DFT results

According to HSE06 hybrid DFT, the (100) face of yttrium zinc oxide (Y2ZnO4) in C2/m (outermost layer O, subsurface O and Y, from the bulk band edges) has an ionization energy of 7.2 eV.
At the HSE06 hybrid DFT level, the (101) face of zinc nickel oxide (ZnNi4O5) in C2/m (outermost layer ZnNi4O5, subsurface ZnNi4O5, from the bulk band edges) shows an ionization energy of 5.7 eV.
At the r2SCAN meta-GGA level, the (411) face of GaCu2DySr2O7 in Ima2 (outermost layer O, subsurface O (out of Cu2O5) and Sr, from the bulk band edges) (remark: 4f levels left out) shows an ionization energy of 4.5 eV.
According to HSE06 hybrid DFT, the (001) face of SrZnNiP2O8 in P-1 (outermost layer Sr, subsurface O, from the bulk band edges) has an ionization energy of 6.1 eV.
According to r2SCAN meta-GGA, the (010) face of calcium palladium oxide (Ca2PdO4) in Pbam (outermost layer O, subsurface Pd, from the bulk band edges) has an ionization energy of 6.5 eV.
At the r²SCAN+rVV10 level, the (11-26) face of BiGeTe3 in P-31m (outermost layer 1.5 Te (out of BiGeTe3), subsurface Ge0.5Te1.5 (out of BiGeTe3), BiGe0.5Te1.5 (out of BiGeTe3), BiGeTe1.5 (out of BiGeTe3) and BiGeTe3, from the bulk band edges) shows an ionization energy of 5.1 eV.
At the HSE06 hybrid DFT level, the (0001) surface of NaDySe2 in R-3m (ending in half a plane of Na over Se, from the bulk band edges) (remark: 4f levels left out) shows an ionization energy of 3.6 eV.
According to r²SCAN+U, the (001) face of zinc iron aluminum oxide (ZnFeAlO4) in Imma (outermost layer a half-occupied layer of Al2O4, subsurface Zn, from the bulk band edges) has an ionization energy of 8.3 eV.
At the HSE06 hybrid DFT level, the (10-1) surface of BaLaBS4 in P21/m (ending in La over 2 S, from the bulk band edges) shows an ionization energy of 4.8 eV.
At the HSE06 hybrid DFT level, the (100) face of Sc2VO8As in I-4m2 (outermost layer 2 O, subsurface Sc2VO4As, from the bulk band edges) shows an ionization energy of 9.0 eV.
At the HSE06 hybrid DFT level, the (101) face of RbZn4B3O9 in P2/c (outermost layer 2 O, subsurface Zn and B, from the bulk band edges) shows an ionization energy of 7.6 eV.
At the r2SCAN meta-GGA level, the (103) surface of Mg3SeS2 in Immm (ending in Mg3SeS2 over Mg3SeS2, from the bulk band edges) shows an ionization energy of 5.3 eV.
According to r2SCAN meta-GGA, the (110) face of chalcopyrite-type CuPN2 (outermost layer N, subsurface CuP, from the bulk band edges) has an ionization energy of 5.3 eV.
According to r2SCAN meta-GGA, the (01-1) face of Mo3InMgLiO12 in P-1 (outermost layer 3 O, subsurface 2 O and LiMgInO, from the bulk band edges) has an ionization energy of 7.5 eV.
At the HSE06 hybrid DFT level, the (101) face of La2LiHO3 in Immm (outermost layer a half-occupied layer of LiO, subsurface O, from the bulk band edges) shows an ionization energy of 4.8 eV.
At the HSE06 hybrid DFT level, the (10-10) face of AlBaSiH in P3m1 (outermost layer AlH, subsurface Si, from the bulk band edges) shows an ionization energy of 5.8 eV.
At the r2SCAN meta-GGA level, the (10-10) face of ordered Mg0.2Zn0.8O in P3m1 (outermost layer Mg2Zn3O5, subsurface Zn5O5, from the bulk band edges) shows an ionization energy of 5.6 eV.
At the r2SCAN meta-GGA level, the (100) face of zinc titanium oxide (Zn2Ti3O8) in C2/m (outermost layer Zn, subsurface 4 O, from the bulk band edges) shows an ionization energy of 6.9 eV.
At the r2SCAN meta-GGA level, the (001) face of strontium copper sulfide (Sr2Cu2S3) in C2/m (outermost layer S, subsurface Cu, from the bulk band edges) shows an ionization energy of 4.1 eV.
Experiment gives MoO3 (Pnma) an ionisation energy of 9.5 eV. At the r2SCAN meta-GGA level, the (010) surface of β-MoO3 in P21/c (ending in O over half a plane of O and Mo, from the bulk band edges) shows an ionization energy of 8.5 eV.
At the HSE06 hybrid DFT level, the (111) face of lanthanum gadolinium oxide (La3Gd5O12) in I212121 (outermost layer 3 O, subsurface 6 O, from the bulk band edges) shows an ionization energy of 6.2 eV.
At the HSE06 hybrid DFT level, the (100) face of C16H12CoN6S2 in C2/c (outermost layer a half-occupied layer of H, subsurface H, C, C, H, C, C, a half-occupied layer of H and C, from the bulk band edges) shows an ionization energy of 5.1 eV.
According to r2SCAN meta-GGA, the (101) face of lanthanum iron oxide (La3FeO7) in Cmcm (outermost layer a half-occupied layer of O, subsurface O and O, from the bulk band edges) has an ionization energy of 5.4 eV.
According to r²SCAN+U, the (100) face of thallium strontium manganese fluoride (Tl4SrMn3F12) in Im-3m (outermost layer a half-occupied layer of Tl4F2, subsurface F, from the bulk band edges) has an ionization energy of 4.6 eV.